Computed values

| formula | space group | case | functional | formation energy E_f [eV] |
|---|---|---|---|---|
| SiAl7 | P4/mmm | neutral Al-on-Si antisite, 32-atom cell, Si-rich | r2SCAN | -0.6 |